Li<sub>3</sub>HF<sub>2</sub> [C2/c]
functional: HSEsol
remark: doubtful: it includes the strain energy of another functional's geometry
formation energy referenced to the Fm-3m phases of LiF and LiH: 20.29 meV/atom